DFT results

According to r²SCAN+SOC, Zn incorporated on the In sublattice in titanium indium tin carbide Ti4InSnC2 (space group P-6m2) (1 in 4) has a density of states within about 0.4 eV of the Fermi level of 0.391 states/eV per atom. According to r²SCAN, a (1 0 0) slab of ordered In0.25Ga0.75 (space group I4/mmm) (6.1 Å film) has a mean distance to the nearest neighbour of 2.865 Å, a distance between the film's outermost nuclei of 5.191 Å and a shortest distance between two atoms of 2.732 Å. At the HSE level, a (1 0 0) slab of Au2SnBi intermetallic (space group Pmmn) (8.8 Å film) shows a work function of 4.32 eV. According to GGA-PBEsol, a neutral Sr vacancy in SrLaAuIn intermetallic (space group F-43m) (32-atom cell, from the pure elements) has a defect formation energy of 2.26 eV. According to r²SCAN-L, Sn incorporated on the Nb sublattice in niobium molybdenum nitride NbMoN (space group P3m1) (1 in 9) (remark: doubtful: it includes the strain energy of another functional's geometry) has a substitution energy of 2.40 eV. According to GGA-PBEsol, a (1 0 0) slab of Ag1 Cu2 P1 Se4 (space group I-42m) (14.3 Å film) has a calculated smallest direct gap of 0.799 eV. At the GGA-PBEsol level, Ni15RhAl16 (space group Fm-3m) shows a density of states within about 0.4 eV of the Fermi level of 0.435 states/eV per atom. At the r²SCAN+SOC level, P incorporated on the S sublattice (site 2 of 4) in a sheet of Mo3 S4 Se4 Ta1 (1 in 12) shows a density of states within about 0.4 eV of the Fermi level of 0.350 states/eV per atom.